compound  space group  method  electron-phonon coupling constant λ
LaCl  P63/mmc  linear response in PBEsol  0.28